First-principles data

hydroxylated monoclinic HfO2(-111), with 2.3 terminal OH and 2.3 bridging OH per nm², Hf atom (in C8H13HfO; bonded to O and 6 C, and to 2 O of the surface) of the adsorbed product of the step O-H* + Hf(MeCp)2Me(OMe) → O-Hf(MeCp)Me(OMe)* + MeCpH, coverage 0.76 per nm² by r2SCAN ΔSCF on r2SCAN+rVV10 geometries (remark: its lab check passed, but had no case like this; its calibration, in a metal, may not carry over; the product may have lower forms; less sure for a transition metal in a compound) => EB(Hf 4f7/2) (adsorbate-free surface E_vac = 0, calibrated to one experimental line) 21.01 eV
bare TiN(100), Hf atom (bonded to 4 Br, and to N of the surface) of intact adsorbed HfBr4, coverage 0.86 per nm² by r2SCAN ΔSCF on r2SCAN+rVV10 geometries (remark: its lab check passed, but had no case like this; its calibration, in a metal, may not carry over; less sure for a transition metal in a compound) => Fermi-referenced Hf 4f7/2 XPS binding energy calibrated to a single measured peak 15.95 eV
hydroxylated α-cristobalite SiO2(101) (single silanols, 4.9 OH/nm²), Hf atom (in C6H20GeHfN3O3; bonded to 3 N and O, and to O of the surface) of the adsorbed product of the step Ge-O-H* + Hf(NMe2)4 → Ge-O-Hf(NMe2)3* + HNMe2 (earlier: GeCl4 binds at O-H and loses Cl as HCl, then H2O replaces the grafted group's Cl with OH, releasing HCl (three times)), surface coverage 0.61 nm⁻² by HSE06 ΔSCF on r2SCAN+rVV10 geometries (remark: its lab check passed, but had no case like this; its calibration, in a metal, may not carry over; the product may have lower forms; less sure for a transition metal in a compound) => EB(Hf 4f7/2) (adsorbate-free surface E_vac = 0, calibrated to one experimental line) 20.82 eV
amorphous Al2O3 with a surface fluorine density of 7.2 nm⁻², Hf atom (bonded to 4 Cl, and to F and O of the surface) of intact adsorbed HfCl4, surface coverage 0.90 nm⁻² by r2SCAN ΔSCF on r2SCAN+rVV10 geometries (remark: its lab check passed, but had no case like this; one small patch, and a learned potential made the glass; the surface is metastable, as it has a lower form; its calibration, in a metal, may not carry over; at best metastable, as a reacted form is lower; less sure for a transition metal in a compound) => EB(Hf 4f7/2) (adsorbate-free surface E_vac = 0, calibrated to one experimental line) 23.32 eV
Si(100)-(2×1):H with H–Si–Si–H dimers, Hf atom (bonded to 4 Cl and H) of intact adsorbed HfCl4, surface coverage 0.85 nm⁻² by PBEsol ΔSCF on r2SCAN+rVV10 geometries (remark: its lab check passed, but had no case like this; its calibration, in a metal, may not carry over; less sure, as electrons probably drifted into a level that the hole pulls down; less sure for a transition metal in a compound) => EB(Hf 4f7/2) (adsorbate-free surface E_vac = 0, calibrated to one experimental line) 22.04 eV
β-Si3N4(0001) with 6.0 OH and 6.0 NH per nm², Hf atom (in Cl3Hf; bonded to 3 Cl, and to O of the surface) of the adsorbed product of the step O-H* + HfCl4 → O-HfCl3* + HCl, coverage 0.67 per nm² by r2SCAN ΔSCF on r2SCAN+rVV10 geometries (remark: its lab check passed, but had no case like this; the surface is metastable, as it has a lower form; its calibration, in a metal, may not carry over; the product may have lower forms; less sure, as electrons probably drifted into a level that the hole pulls down; less sure for a transition metal in a compound) => EB(Hf 4f7/2) (adsorbate-free surface E_vac = 0, calibrated to one experimental line) 23.40 eV
gaseous hafnium tetrafluoride (HfF4), Hf atom (bonded to 4 F), free molecule by r2SCAN ΔSCF on r2SCAN+rVV10 geometries (remark: its lab check passed, but lacked some of these elements; its calibration, in a metal, may not carry over; less sure for a transition metal in a compound) => Hf 4f7/2 binding energy (referenced to the vacuum level, calibrated to one measured line) 25.21 eV
hydroxylated monoclinic ZrO2(-111), with 4.5 bridging OH per nm², Hf atom (in C6H18HfN3; bonded to 3 N, and to 2 O of the surface) of the adsorbed product of the step O-H* + Hf(NMe2)4 → O-Hf(NMe2)3* + HNMe2, coverage 0.75 per nm² by HSE06 ΔSCF on r2SCAN+rVV10 geometries (remark: its lab check passed, but had no case like this; its calibration, in a metal, may not carry over; the product may have lower forms; less sure for a transition metal in a compound) => EB(Hf 4f7/2) (adsorbate-free surface E_vac = 0, calibrated to one experimental line) 20.08 eV
W(110) (clean surface), Hf atom (bonded to 4 Br, and to W of the surface) of intact adsorbed HfBr4, surface coverage 0.88 nm⁻² by PBEsol ΔSCF on r2SCAN+rVV10 geometries (remark: its lab check passed, but had no case like this; its calibration, in a metal, may not carry over; at best metastable, as a reacted form is lower; less sure for a transition metal in a compound) => Fermi-referenced Hf 4f7/2 XPS binding energy calibrated to a single measured peak 15.18 eV